Calculated properties

WC gives NiMoO₃ (space group R3̄) a net magnetization of 0.21 μ_B/atom.

DFT (PBEsol) predicts that Ca₂CoWO₆ (space group P2₁/c) (ferromagnetic configuration) has a net magnetization of 0.30 μ_B/atom.

LAK predicts that HfFe₄Cu (space group F4̄3m) has a net magnetization of 1.50 μ_B/atom.

MS-PBEl predicts that Nb2Fe3Co (space group R-3m) has a net magnetization of 0.83 μ_B/atom.

M06-SX gives Cs₂MoI₆ (space group P3̄m1) (cell parameters taken from Cs₂UI₆) a net magnetization of 0.22 μ_B/atom.

rVV10 predicts that TiFe₂Sn (space group P4/mmm) (cell parameters taken from TiFe₂Al) has a net magnetization of 0.00 μ_B/atom.

PBEsol+SOC gives Ti₂FeIr₂CuGa₂ (space group P4̄m2) (ε_biax = -1% in the (001) plane) a net magnetization of 0.09 μ_B/atom.

DFT (PBEsol) predicts that CrInF₆ (space group R3̄) has a net magnetization of 0.38 μ_B/atom.

DFT (PBEsol) gives NiZrGeAs (space group P4/nmm) (at a pressure of 4 GPa) a net magnetization of 0.05 μ_B/atom.

DFT (PBEsol) gives MnFe₂Ni₈ (space group C2/m) ([100] axis strained uniaxially by +2.4%) a net magnetization of 1.21 μ_B/atom.

LAK predicts that VPt₇ (space group Fm3̄m) (remark: doubtful) has a net magnetization of 0.14 μ_B/atom.

DFT (PBEsol) predicts that Fe4CoPt3B4 (space group Amm2) has a net magnetization of 0.82 μ_B/atom.